Q: What does r²SCAN ΔSCF on r²SCAN+rVV10 geometries give for a surface Zr atom (bonded to 7 O; 1.2 Å below the surface's top heavy atom; one of 3 alike) of hydroxylated m-ZrO2(-111) at a bridging OH coverage of 4.5 nm⁻² (remark: its lab check passed, but had no case like this; less sure for a transition metal in a compound)?
A: The Zr 3d5/2 relative binding energy (substrate line set to zero) is 0.45 eV, the initial-state contribution to the substrate-referenced zirconium 3d5/2 binding-energy shift is 0.38 eV and the final-state component of the Zr 3d5/2 CLS (referenced to the substrate line) is 0.07 eV.

Task: estimate the scalar-relativistic LDA result for an isolated pair of neutral Nb and Ag atoms (lowest electronic state found, head-on collision, by centre-of-mass energy) (remark: not checked against measurements).
Answer: internuclear separation at closest approach for E = 1 eV 1.933 angstrom, internuclear separation at closest approach for E = 3 eV 1.832 angstrom, internuclear separation at closest approach for E = 10 eV 1.640 angstrom, internuclear separation at closest approach for E = 30 eV 1.415 angstrom, internuclear separation at closest approach for E = 100 eV 1.149 angstrom and internuclear separation at closest approach for E = 300 eV 0.917 angstrom

Q: What does r²SCAN+rVV10 give for an O atom (in Cl3H2Hf2O3; bonded to 2 Hf) of the adsorbed product of the step Hf-O-H* + HfCl4 → Hf-O-HfCl3* + HCl (earlier: HfCl4 binds at O-H and loses Cl as HCl, then H2O replaces the grafted group's Cl with OH, releasing HCl (three times)) on α-cristobalite SiO2(101) with 4.9 single silanols per nm² (coverage 0.61 per nm²) (remark: the product may have lower forms)?
A: The length of the shortest oxygen–hafnium bond is 1.94 angstrom, the maximum O–Hf bond length is 1.96 angstrom and the height h above the top non-H atom of the adsorbate-free slab is 1.7 angstrom.

Task: estimate the PBEsol on r²SCAN geometries result for vacancy-assisted Ru migration in tantalum carbide [No. 225] (C sublattice, paired with V_C, rich limits at the elemental references or the onset of spontaneous vacancy formation, other compounds not considered) (remark: the same calculation in r2SCAN missed its lab check; diffusion in real samples may be far faster).
Answer: Q with thermal equilibrium vacancies (Ta-rich limit) 2.61 eV and Q with thermal equilibrium vacancies (C-rich limit) 3.04 eV

Q: What does r²SCAN+rVV10 give for wurtzite AlN with La on 16.7% of the cation sites, with the dopants filling whole columns along c (stress-free, Al40La8N48 cell, single domain) (remark: not checked against measurements)?
A: The e33 is 0.90 C/m2, the e31 is -0.49 C/m2, the e15 is -0.54 C/m2 and the piezoelectric stress constant e31,f of a clamped thin film is -0.72 C/m2.

Q: What does PBEsol + Landauer transport give for a twin boundary on the (10-11) plane of WC-type TaN (remark: the same calculation in r2SCAN missed its lab check on pure metals' clean boundaries; sensitive to the cell, as the crystal has few channels)?
A: The resistance-area product is 35.2 fΩ m², the mean electron reflectivity is 58.7 % and the areal Landauer conductance is 0.01669 ×10¹⁵ S/m².

Q: What does r²SCAN+rVV10 give for the band of the twist of NH2 bonded to Hf and Si (mixed with the rock of NH2 bonded to Hf and Si; 2 modes per cell) at the reacting site after the step N-H* + Hf(OMe)4 → N-Hf(OMe)3* + MeOH on NH2/NH-terminated β-Si3N4(0001) (6.0 NH2 nm⁻², 6.0 NH nm⁻²) (lateral cell size 1.5 nm²) (remark: not checked against measurements; the product may have lower forms)?
A: The integrated IR absorption intensity per cell, polarised along the surface normal is 8.6 km/mol.

Task: estimate the r²SCAN+rVV10 result for Mo3W surface alloy on Mo(110), confined to the top layer (remark: the added element's arrangement is assumed).
Answer: work function Φ 4.82 eV

Task: estimate the optB88-vdW//rev-vdW-DF2 result for the reaction WOF4(g) + 5/3 Si3H8(g) → WSi2(s) + 2 SiF2(g) + SiO(g) + 20/3 H2(g) (remark: this method missed its lab check, putting depositions too far uphill).
Answer: reaction energy from total electronic energies 0.09 eV, ΔG_rxn (200 °C, each gas at 1 bar) -4.11 eV, ΔG_rxn (300 °C, each gas at 1 bar) -4.90 eV and ΔG_rxn (400 °C, each gas at 1 bar) -5.70 eV

Q: What does r²SCAN ΔSCF on r²SCAN+rVV10 geometries give for a C atom (in C6H18N3Si; bonded to 3 H and N; C-N 1.48 Å; one of 5 alike) of reacted SiH(NMe2)3 (split into C6H18N3Si (on Ru) and H (on Ru)) on clean Ru(0001) (θ = 0.99 nm⁻²) (remark: not checked against measurements; other products may be lower)?
A: The C 1s core-electron binding energy shift (ΔCEBE) from C attached to 3 H and one N in gaseous (Me2N)3SiH, with the substrate's pre-adsorption work function φ added is -0.63 eV, the initial-state part of the C 1s shift (relative to C bonded to 3 H and N in gaseous SiH(NMe2)3, after adding the adsorbate-free surface's work function) is 1.82 eV and the final-state (screening) part of the C 1s shift (relative to C bonded to 3 H and N in gaseous SiH(NMe2)3, after adding the adsorbate-free surface's work function) is -2.45 eV.

Task: estimate the LAK on r²SCAN geometries result for an O atom (bonded to 3 In; to 3 In and 1 Zn without the defect; 3.37 Å from the defect) at an O vacancy holding one H (charge -1; as H on metal; the missing O was bonded to 1 In, 2 Ga and 1 Zn; nearest metals Ga at 1.3 Å, In at 1.7 Å, Zn at 2.7 Å, Ga at 3.1 Å and Zn at 3.3 Å) in amorphous phase of In-Ga-Zn-O with 2:1:3 cation stoichiometry (remark: such values missed their lab check; a learned potential made the glass; metals trap two of the electrons, and in HSE06 such forms are almost never as stable as charge +1).
Answer: ¹⁷O quadrupole coupling C_Q (eQV_zz/h) 3.11 MHz

Q: What does r²SCAN give for Mg at the Hf position in monoclinic hafnium oxide (N↑ − N↓ equivalent to 1 μB at q = -1 and 0 μB at q = -2) (remark: one charge is never the lowest (negative U); such barriers missed their lab check, and real ones can be far lower)?
A: The electron capture barrier E_b (classical, CCD, initial charge state q = -1) is 2.00 eV.

Q: What does rev-vdW-DF2 give for H2O on Si-terminated CoSi2(111) with a preadsorbed SiCl density of 5.4 × 10¹⁴ cm⁻² (simulation cell of 1.12 nm² in the surface plane) (remark: this method missed its lab check on clean surfaces)?
A: The energy of adsorption (negative = exothermic) is -0.48 eV and the change in E_ads with respect to the pristine surface (positive = less strongly bound) is -0.14 eV.

Q: What does CCSD(T)//ωB97X-D3(BJ) give for the gas-phase dissociative ionization e⁻ + Al(SiH3)Cl → Al(SiH3) + Cl⁺ + 2 e⁻ (remark: not checked against measurements)?
A: The thermodynamic energy threshold E_thr at 0 K is 16.63 eV.

Task: estimate the r²SCAN+rVV10 result for the band of the antisymmetric Si-H stretch of SiH3 bonded to Si (one mode per cell) at the reacting site after the step Si2H6(g) → Si2H5* + H* (at two bonded surface atoms (bare Si and bare Si)) on otherwise H-terminated Si(110) (lateral cell size 1.3 nm²) (remark: the product may have lower forms).
Answer: harmonic normal-mode frequency 2226 cm^-1, anharmonic wavenumber ν̃_anh (Morse approximation) 2148 cm^-1 and harmonic frequency of the deuterated isotopologue (D replacing H) 1608 cm^-1

Task: estimate the rev-vdW-DF2 result for the decomposition of surface-bound SiH2N(CH3)2 to surface-bound N(CH3)2 and SiH2 on silicon-terminated NiSi2(111) (remark: not checked against measurements).
Answer: reaction energy with each species adsorbed separately 0.02 eV

Q: What does LDA give for Ca-substituted perovskite SrTiO3 (3 Ca on Sr sites per 8 formula units) (single SQS cell, stress σ = 0, SG Pm, pseudocubic setting with a ≤ b ≤ c) (remark: not checked against measurements; the perovskite cell's tilts and polarity may come from its cation order; the cell is polar, so this may be a frozen ferroelectric's response; omits the quantum motion that keeps real SrTiO3 non-polar; includes local shifts around the defects)?
A: The polarization estimated from nominal ionic charges is 11.5 μC cm⁻².

Q: What does scalar-relativistic MP2 give for a single gas-phase pair of neutral Ca and I atoms (head-on impact, CM-frame energies, lowest electronic state obtained) (remark: not checked against measurements)?
A: The internuclear separation at closest approach for E = 1000 eV is 0.609 angstrom and the internuclear separation at closest approach for E = 3000 eV is 0.4171 angstrom.

Task: estimate the r²SCAN result for an O atom (bonded to 2 In and 1 Zn; 3.05 Å from the defect) at interstitial H (charge -1; as a hydroxyl; nearest metals Ga at 2.4 Å, Zn at 2.6 Å, In at 2.7 Å, In at 2.7 Å and Zn at 3.0 Å) in amorphous phase of In-Ga-Zn-O with 1:3:6 cation stoichiometry (remark: such values missed their lab check; a learned potential made the glass; metals trap two of the electrons, and in HSE06 such forms are almost never as stable as charge +1; the sign means little, as η is near 1).
Answer: ¹⁷O quadrupole coupling C_Q (eQV_zz/h) -4.51 MHz and asymmetry parameter of the nuclear quadrupole interaction 0.96

Task: estimate the r²SCAN result for brittle cleavage along a (10-10) sheet of Mg solutes occupying Al lattice sites in aluminum nitride [No. 186] (WZ structure, 1 Mg per 4 primitive 2D cells (1.62 per nm²), cell charge q = 0, layer spacing at the cut 1.79 Å, Al and N outermost on each face, Mg in the still intact crystal) (remark: on a k-mesh that may miss the band edges).
Answer: calculated effective band gap counting any in-gap defect levels 0.11 eV

Q: What does rev-vdW-DF2//r²SCAN+rVV10 give for the reaction Zr(OCH3)* + CH3OH(g) → Zr(OCH3)2* + H* (on O) at a top Zr atom (originally bonded to 6 O) on uncovered monoclinic ZrO2 (-111) (lateral cell area of 1.33 nm²) (remark: not checked against measurements)?
A: The energy of reaction for ligand uptake is -1.29 eV.

Q: What does PBEsol + dilute-defect thermodynamics give for a Cu vacancy in CuAl [No. 12] (Wyckoff multiplicity 2, site symmetry 2/m, β = 125°) (remark: the same calculation in r2SCAN missed its lab check on diffusion in compounds)?
A: The apparent activation energy of defect formation at 300 °C in the perfectly stoichiometric compound is 0.65 eV, the apparent defect formation energy at 300 °C, 0.2 at.% excess Al is 0.36 eV and the apparent defect formation energy at 300 °C, 0.2 at.% excess Cu is 0.85 eV.

Q: What does HSE06-D3(BJ)//r²SCAN+rVV10 give for the etch step (*Ge)GeF3 + HF(g) + HF(g) → *GeH + GeF4(g) + HF(g) (HF breaking the last Ge-Ge back bond, with a second HF as the proton's relay; once the site has reacted with 2 HF) on hydrogen-passivated Ge(100)-2×1 surface with one hydrogen atom on each dimer atom (periodic slab with a lateral area of 1.28 nm²) (remark: r2SCAN+rVV10 missed its lab check on barriers; a barrierless path may exist; other bonds change too; the products lie above the transition state; the saddle covers only part of the step)?
A: The activation barrier relative to the adsorbed reactants is 1.82 eV and the saddle-point energy relative to the separated-reactant asymptote is 1.16 eV.

Q: What does LAK + Boltzmann transport with a constant mean free path give for ullmannite-type PdSbSe (r²SCAN geometry) (remark: not checked against measurements)?
A: The orbital MR (B ⊥ I, Bλ = 100 T nm, three-axis average) is 1.7 %, the orbital MR (B ⊥ I, Bλ = 1000 T nm, three-axis average) is 62 %, the orbital Δρ_∥/ρ_0 averaged over three axes at Bℓ = 100 T·nm is 0.80 % and the orbital Δρ_∥/ρ_0 averaged over three axes at Bℓ = 1000 T·nm is 20 %.